DFT results

Task: estimate the HSE06 on r²SCAN geometries result for an O atom (bonded to 2 In and 2 Zn at 1.89 to 2.40 Å) in amorphous In-Ga-Zn oxide (In:Ga:Zn = 3:1:2) (defect-free, quenched sample 7) (remark: such values missed their lab check; a learned potential made the glass).
Answer: nuclear quadrupole coupling constant C_Q of ¹⁷O -2.40 MHz

Task: estimate the rev-vdW-DF2//r²SCAN+rVV10 result for the etch step (*Si)2(*SiCl)GeCl → the surface without it + GeCl2(g) (GeCl2 leaving, with its neighbour's Cl; Ge in place of the reacting Si atom) on Si(100)-(2×1), with one Cl on each dimer atom (1.18 nm² cell) (remark: r2SCAN+rVV10 missed its lab check on barriers; a spin crossing wasn't calculated; for the first to leave a perfect terrace; other bonds change too; the products lie above the transition state; the saddle covers only part of the step).
Answer: max_(i<j) (E_j − E_i) along the reaction path, including desorption 4.28 eV

Task: estimate the transition-state theory on HSE06-D3(BJ)//r²SCAN+rVV10 result for the reaction O-H* + InMe2(dmp) → O-InMe(dmp)* + CH4 (first ligand exchange; dmp = 3-dimethylaminopropyl) on OH-terminated β-Ga2O3(010) with 5.8 terminal OH/nm² plus 5.8 bridging OH/nm² (surface cell area 1.37 nm²) (remark: r2SCAN+rVV10 missed its lab check on barriers; a higher saddle may lie on the way; a lower path may exist).
Answer: base-10 logarithm of the rate constant (s⁻¹) at 100 °C, with the adsorbed state as the initial state 3.1, base-10 logarithm of the rate constant (s⁻¹) at 200 °C, with the adsorbed state as the initial state 5.0, base-10 logarithm of the rate constant (s⁻¹) at 300 °C, with the adsorbed state as the initial state 6.2 and base-10 logarithm of the rate constant (s⁻¹) at 400 °C, with the adsorbed state as the initial state 7.1

Task: estimate the r²SCAN+rVV10 result for bis(ethylbenzene)molybdenum adsorbed on a full inhibitor layer of butanal (bound by butanal → C4H8O*; 0.9 per nm²) on amorphous Si3N4 with 4.3 NH2 and 4.3 NH per 100 Å² of surface (1.16 nm² surface unit cell) (remark: not checked against measurements; crowded by its periodic images; one patch of a glass that a learned potential made; the slab has a lower form).
Answer: adsorption energy of the intact molecule, negative when bound -1.11 eV

Q: What does r²SCAN-D4//ωB97X-D3(BJ) give for the gas-phase dissociative electron attachment e⁻ + AsH2(vinyl) → AsH(vinyl) + H⁻ (remark: not checked against measurements)?
A: The E_th (thermochemical, 0 K) is 2.14 eV.

Q: What does PBE0-D3(BJ) on r²SCAN+rVV10 geometries give for the reaction Si-N + NH3 → Si-NH2 + H-N of one molecule with one Si-N bond in silicon-rich hydrogenated amorphous silicon nitride (SiN:H) with 13% H (modelled as Si52N56H16) (mean over 3 typical bonds) (remark: barely checked against measurements; the glass is a bond-switching model; probably about 0.2 eV too low, to judge by coupled cluster on molecules; many such bonds gave no path; at some sites the attacked bond doesn't fully break; at some sites a higher saddle may lie on the way; at some sites it includes the molecule's move from another atom, where it may react more easily)?
A: The ΔE‡ relative to the molecule's lowest minimum beside the bond is 2.65 eV.

Q: What does HSE06 on r²SCAN geometries give for indium-doped β-Ga2O3 (C2/m) at a doping level of 9.5×10²⁰ cm⁻³ (2.5% of the gallium sites) (charge-neutral periodic doping, site bonded to 6 oxygen atoms, cell fixed to the undoped r2SCAN lattice, no spin-orbit interaction) (remark: not checked against measurements)?
A: The number of mobile carriers per dopant in the bands of the host is 0.00, the calculated intrinsic band gap of the host material is 4.151 eV and the calculated occupied–unoccupied gap of the doped cell on the sampled k-grid is 4.162 eV.

Task: estimate the DFT-PBEsol result for the P21/c monoclinic phase of ZrO2 with Y dopants at 6.25% of cation sites and charge-neutralizing O vacancies at 1.56% of sites (epitaxially strained to the (001) plane of the polar phase at +3% biaxial strain, in its own lowest-energy orientation, single Zr30Y2O63 SQS) (remark: not checked against measurements).
Answer: mean static dielectric constant at fixed strain 20.6, clamped out-of-plane static permittivity, with the long and twofold axes both in the film plane 22.4, direction-averaged optical permittivity 5.18, ε_min^S (static, smallest principal value) 18.0, median principal value of the static relative permittivity tensor, constant strain 21.4 and highest principal static relative permittivity at constant strain 22.5

Q: What does scalar-relativistic r²SCAN give for an isolated pair of neutral O and Pb atoms (lowest electronic state found, positive if the Pb end is positive)?
A: The μ at 0.2 Å separation is -2.83 D, the μ at 0.25 Å separation is -2.09 D, the μ at 0.3 Å separation is -3.51 D, the μ at 0.35 Å separation is -3.91 D, the μ at 0.4 Å separation is 1.47 D and the μ at 0.45 Å separation is 1.66 D.

Q: What does CCSD(T)//ωB97X-D3(BJ) give for the gas-phase dissociative ionization e⁻ + SiH2Ph → SiHPh + H⁺ + 2 e⁻ (remark: not checked against measurements)?
A: The E_th (thermochemical, 0 K) is 16.36 eV.

Task: estimate the PBEsol ΔSCF on r²SCAN+rVV10 geometries result for a surface Ru atom (bonded to 6 Al and 4 Ru, and to O of the adsorbate; level with the adsorbate-free surface's top heavy atom; one of 4 alike) beside reacted O2 (split into 2 × O (on Al and Ru)) on bare RuAl(110) (coverage 1.00 per nm²) (remark: its lab check passed, but had no case like this; other products may be lower).
Answer: XPS chemical shift of Ru 3d5/2 from the substrate component -0.07 eV

Task: estimate the HSE06 on r²SCAN geometries result for bulk InP (F-43m) in which C substitutes for 6.25% of the In (N_C = 1.2×10²¹ cm⁻³) (periodic array of neutral dopants, at the undoped r2SCAN+rVV10 lattice, site symmetry 3m, no spin-orbit coupling) (remark: not checked against measurements; another form is close in energy, and other methods may prefer it).
Answer: magnetic moment per dopant atom 1 Bohr magnetons, C magnetic moment 0.33 Bohr magnetons and magnetic moment on the nearest neighbors of C 0.03 Bohr magnetons

Q: What does r²SCAN+rVV10 give for dimethylbis(methylcyclopentadienyl)hafnium adsorbed on clean W(110) (1.13 nm² surface unit cell) (remark: crowded by its periodic images; the adsorbed molecule has a nearly broken bond)?
A: The adsorption energy of the intact molecule, negative when bound is -2.78 eV.

Q: What does transition-state theory on r²SCAN+rVV10 (no better than guessing on published processes) give for the initial uptake of Hf(NO3)4 after the inhibitor acetylacetone (enol) (100 Pa; a layer with a one-molecule gap in each cell wherever it stays) on clean tungsten (110) versus OH-terminated amorphous SiO2 (4.1 OH/nm²) (under 10 Pa of precursor) (remark: this method missed its lab check on sticking probabilities; first steps on ideal surfaces, not a film's selectivity; one patch of a glass that a learned potential made; the slab has a lower form; this approach missed its lab check on selectivity; uptake on W(110) may be too high)?
A: The orders of magnitude by which uptake on W(110) is faster than on SiO2 at 250 °C is 2.6 and the orders of magnitude by which uptake on W(110) is faster than on SiO2 at 350 °C is 3.2.

Task: estimate the r²SCAN-D4//ωB97X-D3(BJ) result for the gas-phase dissociation HfF(NMe2)2 → HfF(NMe2) + NMe2 (remark: not checked against measurements).
Answer: BDE at 0 K 4.09 eV

Q: What does DFT (r2SCAN) give for (22-43)[1-100] STGB in hcp Hf (remark: not checked against measurements)?
A: The ideal work of separation referenced to relaxed pristine surfaces is 3.41 J/m² and the single-crystal cleavage work parallel to the boundary planes is 4.29 J/m².

Task: estimate the r²SCAN on HSE06 geometries result for a lanthanum dopant on a hafnium site in monoclinic HfO2 (space group P21/c, monoclinic) (charge +1, spin 1, about C1 symmetry, nucleus: O with 1 O at 2.10 Å and 4 Hf at 2.20 to 2.45 Å, 2.1 Å from the atom with the most spin) (remark: a lower, rearranged state exists).
Answer: ¹⁷O quadrupolar coupling constant C_Q -6.43 MHz and Voronoi spin population of the atom 0.418 electrons

Task: estimate the scalar-relativistic MP2 result for a free pair of neutral nitrogen and selenium atoms (lowest potential curve found, separated-atom asymptote set to zero) (remark: not checked against measurements).
Answer: interaction energy at a separation of 1 Å 34.17 eV, interaction energy at a separation of 1.1 Å 17.16 eV, interaction energy at a separation of 1.2 Å 7.083 eV, interaction energy at a separation of 1.3 Å 1.331 eV, interaction energy at a separation of 1.4 Å -1.628 eV and interaction energy at a separation of 1.5 Å -2.604 eV

Q: What does scalar-relativistic Hartree-Fock give for a free pair of neutral chlorine and gold atoms (energies in the center-of-mass system, classical scattering by the repulsive branch of the lowest state identified) (remark: not checked against measurements)?
A: The MTCS at 100 eV is 4.23 Å², the MTCS at 300 eV is 2.66 Å², the MTCS at 1000 eV is 1.46 Å² and the MTCS at 3000 eV is 0.749 Å².

Q: What does PBE0-D3(BJ) give for gaseous Ti(NH2)2(NMe2)2?
A: The shortest Ti-N bond in the coordination sphere of the central atom is 1.882 Å, the longest center-to-ligand Ti-N distance is 1.905 Å, the IAO partial charge of the central Ti atom is 1.36 e and the Bader partial charge on the Ti centre is 2.15 e.

Task: estimate the DFT (r2SCAN) result for a cerium dopant on a silicon site in Si2ON2 (space group Cmc21, orthorhombic).
Answer: QTAIM charge of the Ce atom with the defect in the 0 charge state 2.25 e, QTAIM charge of the Ce atom with the defect in the -1 charge state 2.00 e and QTAIM charge of the Ce atom with the defect in the -3 charge state 1.83 e

Task: estimate the optB88-vdW//rev-vdW-DF2 result for CH3CH(CH3)CH2C(CH3)CH3/Ru(10-15) (remark: the same calculation in rev-vdW-DF2 missed its lab check).
Answer: formation energy referenced to gas-phase CH4 and H2 3.16 eV

Task: estimate the RPBE//rev-vdW-DF2 result for EtCp adsorbed on Ni/Si-terminated NiSi(111) (remark: the same calculation in rev-vdW-DF2 missed its lab check).
Answer: formation energy referenced to gas-phase CH4 and H2 7.43 eV

Task: estimate the B3LYP-D4/C-PCM result for the first transition state in the aqueous oxidation of the Ge-Si bond of GeH-Si at a corner of a ten-atom cage cut from silicon and capped with H, as on a (111) face, with Si elsewhere (a cluster model of SiGe) by HO2⁻ (3 further explicit waters, etchant at 1 mol/L, multistep oxidation; at this point: Si-O forms).
Answer: Ge-Si bond distance (bond to the leaving group) 2.415 Å and imaginary frequency (absolute value) 45 cm⁻¹

Task: estimate the optB88-vdW//rev-vdW-DF2 result for H atom transfer from adsorbed CH2 to the Si-terminated (112) surface of tetragonal MoSi2, leaving CH* (remark: the same calculation in rev-vdW-DF2 missed its lab check).
Answer: forward activation barrier from the adsorbed reactant 0.77 eV

Task: estimate the DFT (r2SCAN) result for an O atom (bonded to 2 In and 1 Ga; 2.40 Å from the defect) at interstitial H (charge +1; as a hydroxyl; nearest metals Zn at 2.5 Å, In at 2.7 Å, In at 2.8 Å, In at 3.2 Å and In at 3.2 Å) in amorphous In-Ga-Zn oxide (In:Ga:Zn = 2:1:1) (remark: not checked against measurements; a learned potential made the glass; without the cell's charged background, about 0.2 eV higher per unit of positive charge; with the core hole its sign may differ).
Answer: initial-state contribution to the O 1s binding energy shift from the average over O atoms in the defect-free film -0.16 eV and initial-state O 1s core-level shift (CLS) from the same atom's binding energy in the pristine structure 0.03 eV

Task: estimate the r²SCAN-D4//ωB97X-D3(BJ) result for gaseous SbMe2(NCO) (name: (isocyanato)dimethylantimony) (remark: not checked against measurements).
Answer: vertical ionization energy 8.75 eV, adiabatic IE 8.41 eV, adiabatic EA 0.56 eV and anion VDE 1.99 eV

Task: estimate the HSE06 on r²SCAN geometries result for a Ga atom (bonded to 4 O; to 5 O without the defect; 3.35 Å from the defect) at an O vacancy holding one H (charge -1; as H on metal; the missing O was bonded to 1 In, 1 Ga and 2 Zn; nearest metals Ga at 1.5 Å, In at 1.9 Å, Zn at 2.2 Å, In at 3.0 Å and In at 3.6 Å) in amorphous multicomponent oxide with In, Ga and Zn cations in a mole ratio of 2:1:2 (remark: such values missed their lab check; a learned potential made the glass; metals trap two of the electrons, and in HSE06 such forms are almost never as stable as charge +1).
Answer: quadrupole interaction constant C_Q of the ⁷¹Ga nucleus -21.1 MHz

Task: estimate the DFT (LDA) result for GaN (wurtzite), Sc content 41.7% of cation sites (film orientation (0001), -3% biaxial strain, Ga28Sc20N48 simulation cell, one quasi-random structure) (remark: not checked against measurements).
Answer: v_L along c at constant D 7.52 km s⁻¹

Q: What does RPBE//rev-vdW-DF2 give for CO adlayer on the Rh(111) surface (1.01 nm² surface supercell) (remark: lies above a mixture of thinner and denser layers in rev-vdW-DF2)?
A: The average adsorption energy per adsorbate at a coverage of 13.9 nm⁻² (negative if bound) is -0.92 eV.

Q: What does optB88-vdW//r²SCAN+rVV10 give for the reaction F* + BuSH → SBu* + HF (BuSH = butanethiol) on TiN(111) fully covered by F atoms sitting where the next N layer would be (0.93 nm² surface unit cell) (remark: r2SCAN+rVV10 missed its lab check on barriers)?
A: The transition-state energy relative to the adsorbed state is 1.72 eV and the E_TS − E(separated reactants) is 1.15 eV.

Q: What does DFT-PBEsol give for Pca2_1 Hf0.5Zr0.5O2:(Al,Y) with 3.12% Al and 3.12% Y on the cation sublattice and 1.56% charge-compensating V_O on the O sublattice (zero stress, single Hf15Zr15AlYO63 SQS, single domain, axis 1 ∥ long axis, axis 3 ∥ P (fluorite reference)) (remark: not checked against measurements)?
A: The C44 is 77 GPa, the C55 is 74 GPa and the C66 is 111 GPa.